A pair made of a F atom occupying an O lattice site and a N atom occupying an O lattice site in monoclinic zirconium dioxide (P2_1/c) (charge +1, spin 1/2, on the O site with 3 Zr at a mean 2.09 Å and the O site with 3 Zr at a mean 2.09 Å, about C1 symmetry, nucleus: Zr with 5 O at 2.04 to 2.23 Å, 1 F at 2.20 Å and 1 N at 2.20 Å, 2.2 Å from the atom with the most spin) was studied in PBEsol on HSE06 geometries (remark: this charge is never the stable one), where its quadrupole interaction constant eQV_zz/h for zirconium-91 equals -36.6 MHz and its Voronoi atomic spin population ρ equals -0.008 electrons.